DFT results

BaZnSi$_3$O$_8$ (P-1, #2), T = 300 K by r2SCAN meta-GGA => 50% thermal conductivity accumulation frequency 43 cm-1, 90% thermal conductivity accumulation frequency 265 cm-1
tin(II) chloride phosphate (Ama2, #40) by r2SCAN meta-GGA (remark: signs depend on the cell's orientation) => e$_{15}$ component of the piezoelectric stress tensor 0.12 C m⁻², e$_{24}$ component of the piezoelectric stress tensor -0.45 C m⁻², e$_{31}$ component of the piezoelectric stress tensor 0.08 C m⁻², e$_{32}$ component of the piezoelectric stress tensor -0.45 C m⁻², e$_{33}$ component of the piezoelectric stress tensor -0.85 C m⁻²
In(TeO$_3$)Cl (P2$_1$/c, #14) by r²SCAN+rVV10 => average on-site force constant of In 228 N/m, average on-site force constant of Te 434 N/m, average on-site force constant of Cl 71 N/m, average on-site force constant of O 213 N/m
LiAlB$_{14}$ (Imma, #74) by r2SCAN meta-GGA => Fröhlich polaron constant α of conduction electrons 1.09, conduction-band polaron binding energy 32 meV, electron polaron effective mass 0.53 m₀, Fröhlich α (holes) 1.44, polaronic binding energy of a hole 41 meV, m* (hole polaron) 0.93 m₀